wurtzite ZnO in P63mc, Na on Zn's site next to S on O's site, charge +3, C1 but nearly Cs symmetry, local vibrational mode: the 2nd highest of 6 found about its light atoms, an asymmetric O-S-O stretch
functional: DFT (r2SCAN)
remark: further local modes may be missing
fractional contribution of the defect's sulfur atom to the kinetic energy of the mode: 0.35
fractional contribution to the mode's kinetic energy from the larger contributor of 2 oxygen atoms 1.63 Å from the defect's sulfur: 0.33
kinetic energy distribution (KED) fraction for the more weakly contributing of 2 O atoms located 1.63 Å from the defect S: 0.26
tilt of the defect S atom's oscillation direction away from the c-axis: 90 degrees